Calculated properties

- SrAs$_2$O$_6$ in P6$_3$/mcm, (10$\bar{1}$0)-oriented surface, terminated by half a plane of SrO$_2$ over As, from the bulk band edges: DFT (r2SCAN) valence band maximum below the vacuum level 7.41 eV
- Zr$_5$ZnSn$_{2.167}$Sb$_{0.833}$ in P6$_3$/mcm, random solid solution: DFT (r2SCAN) volume 21.2 Å³/atom
- SrNb$_2$O$_3$(PO$_4$)$_2$ in R$\bar{3}$m, (0001)-oriented surface, terminated by half a plane of Sr over O, from the bulk band edges: hybrid DFT (HSE06) valence band maximum below the vacuum level 6.44 eV
- WSb2O6 in P-1, Nb on W's site, site 2i at 0.27 0.77 -0.0: r²SCAN with HSE06 band edges (remark: further charges may be stable) N$_{unpaired}$ (q = 0) 1, N$_{unpaired}$ (q = -1) 0.00